Simulation summary

[CCSD(T)-corrected RPA+rSE//r2SCAN+rVV10] SiCl4 adsorbed on dried amorphous SiO2, with strained, exposed Si and 1.4 free OH per nm², coverage 0.69 per nm², intact (remark: not checked against measurements; the cluster correction is less sure than usual; one small patch, and a learned potential made the glass; the surface is metastable, as it has a lower form; at best metastable, as a reacted form is lower in r2SCAN+rVV10): energy of adsorption, negative when adsorption is favorable = -0.47 eV
[PBE0-D3(BJ)//ωB97X-D3(BJ)] the gas-phase dissociation Ga(MeCp)Me2 → Ga(MeCp)Me + CH3 (remark: not checked against measurements): ΔE_diss(0 K) = 3.06 eV